Computed values

PET-OMat-S (machine-learned potential) predicts that Ta₃P₄ (space group Immm, orthorhombic) (remark: without LO-TO splitting) has a highest optical phonon frequency at Γ of 424 cm⁻¹.
MACE-MPA-0+D3(BJ) (machine-learned potential) gives In₂ZnCu₂Se₅ (space group Cm, monoclinic) (remark: without LO-TO splitting) a highest optical phonon frequency at Γ of 231 cm⁻¹.
LDA predicts that PoSe₂ (space group R3̄m, rhombohedral) (remark: without LO-TO splitting) has a highest optical phonon frequency at Γ of 202 cm⁻¹.
r2SCAN+D3(BJ) gives C₄H₁₀Br₂CuN₁₀ (space group P1̄, triclinic) (remark: without LO-TO splitting) a highest optical phonon frequency at Γ of 3496 cm⁻¹.
SevenNet-l3i5 (machine-learned potential) predicts that InBr2I (space group P63/mmc) (remark: doubtful: it relaxed to a cell whose proportions differ from the given one's by over 8%; without LO-TO splitting) has a highest optical phonon frequency at Γ of 160 cm⁻¹.
PET-OMat-S (machine-learned potential) predicts that Ta₄HfN₄ (space group I4/m, tetragonal) (remark: without LO-TO splitting) has a highest optical phonon frequency at Γ of 592 cm⁻¹.
SevenNet-l3i5 (machine-learned potential) gives LaNiSnGe2 (space group I4mm) (remark: without LO-TO splitting) a highest optical phonon frequency at Γ of 255 cm⁻¹.
PET-OMAD-S (machine-learned potential) predicts that Zn₃Au (space group Pmm2, orthorhombic) (remark: without LO-TO splitting) has a highest optical phonon frequency at Γ of 201 cm⁻¹.
r2SCAN+D3(BJ) gives C7H10N2O2 (space group P-1) (at 6 GPa) (remark: without LO-TO splitting) a highest optical phonon frequency at Γ of 3285 cm⁻¹.
PET-OMat-S (machine-learned potential) gives BeMnSe₂ (space group I4̄2d, tetragonal) (remark: not the ground state; without LO-TO splitting) a highest optical phonon frequency at Γ of 472 cm⁻¹.
HSEsol predicts that Al₃In₄AgBa₂ (space group P4̄m2, tetragonal) (remark: without LO-TO splitting) has a highest optical phonon frequency at Γ of 292 cm⁻¹.
CHGNet 0.3.0 (machine-learned potential) predicts that hanawaltite (Hg₇O₃Cl₂) (biaxially strained by +2% in the (001) plane) (remark: without LO-TO splitting) has a highest optical phonon frequency at Γ of 435 cm⁻¹.
PBEsol gives Mn₄WHf (space group P3̄m1, trigonal) (remark: without LO-TO splitting) a highest optical phonon frequency at Γ of 323 cm⁻¹.
HSE06 predicts that Nb3C2 (space group P4/mbm) (remark: without LO-TO splitting) has a highest optical phonon frequency at Γ of 559 cm⁻¹.
r2SCAN+D3(BJ)-ATM gives YIn3AlN5 (space group R3m) (remark: without LO-TO splitting) a highest optical phonon frequency at Γ of 773 cm⁻¹.
PBEsol gives Ru₂MoAl₃ (space group P4/mmm, tetragonal) (remark: without LO-TO splitting) a highest optical phonon frequency at Γ of 362 cm⁻¹.
HSE06 gives AgCu (space group P2₁/m, monoclinic) (remark: without LO-TO splitting) a highest optical phonon frequency at Γ of 185 cm⁻¹.
PET-OMat-S (machine-learned potential) gives NbFe2Ni5 (space group I4/mmm) (remark: without LO-TO splitting) a highest optical phonon frequency at Γ of 287 cm⁻¹.
HSE06 gives Ti₄CuNi₂Pt (space group P4mm, tetragonal) (remark: without LO-TO splitting) a highest optical phonon frequency at Γ of 289 cm⁻¹.
PET-OMAD-S+D3(BJ) (machine-learned potential) gives C4H10N2S4 (space group P21/c) (at 8 GPa) (remark: without LO-TO splitting) a highest optical phonon frequency at Γ of 3206 cm⁻¹.
PBEsol gives Sr2AgCd (space group P21/m) (remark: without LO-TO splitting) a highest optical phonon frequency at Γ of 123 cm⁻¹.
PET-OMat-S (machine-learned potential) gives MnCrV₂ (space group P4/mmm, tetragonal) (remark: without LO-TO splitting) a highest optical phonon frequency at Γ of 321 cm⁻¹.
MACE-MPA-0 (machine-learned potential) gives SrSbO₃ (space group C2/m, monoclinic) (remark: without LO-TO splitting) a highest optical phonon frequency at Γ of 620 cm⁻¹.
r2SCAN+D3(BJ) gives C₆H₈N₂ (space group P2₁/c, monoclinic) (remark: without LO-TO splitting) a highest optical phonon frequency at Γ of 3141 cm⁻¹.
PET-OMat-S (machine-learned potential) gives V₂Pb₃O₇ (space group I4/mmm, tetragonal) (remark: without LO-TO splitting) a highest optical phonon frequency at Γ of 619 cm⁻¹.
SevenNet-0 (machine-learned potential) predicts that AlNiCo₈Nb₂ (space group P3m1, trigonal) (remark: without LO-TO splitting) has a highest optical phonon frequency at Γ of 364 cm⁻¹.
PET-MAD-S 1.6 (machine-learned potential) gives Ba3Zn2Ge2 (space group Immm) (remark: without LO-TO splitting) a highest optical phonon frequency at Γ of 172 cm⁻¹.
PBEsol predicts that AlFeMnMo (space group F4̄3m, cubic) (remark: without LO-TO splitting) has a highest optical phonon frequency at Γ of 361 cm⁻¹.
vdW-DF3-opt2 predicts that PbCa₂I₆ (space group P3̄1m, trigonal) (remark: without LO-TO splitting) has a highest optical phonon frequency at Γ of 189 cm⁻¹.
PBEsol predicts that half-Heusler BiNiY (biaxially strained by -1% in the (001) plane) (remark: without LO-TO splitting) has a highest optical phonon frequency at Γ of 192 cm⁻¹.
r2SCAN+D3(BJ) gives C₁₃H₁₇F₂N₅O₂Pt (space group P1̄, triclinic) (remark: without LO-TO splitting) a highest optical phonon frequency at Γ of 3299 cm⁻¹.
PBEsol predicts that Fe₃Pt₂Pd₃ (space group R3̄m, rhombohedral) (remark: not the ground state; without LO-TO splitting) has a highest optical phonon frequency at Γ of 253 cm⁻¹.